With HSE06@PBE, we obtain for an atomically thin sheet of InSe (+0.75% in-plane biaxial strain) a calculated lowest direct band-gap energy E_dir of 1.932 eV.

With rev-vdW-DF2, we obtain for Ba2ScNbO6 (Pmm2, No. 25) (+2.4% (010) biaxial strain, out-of-plane dimension fixed) a calculated lowest direct band-gap energy E_dir of 1.700 eV.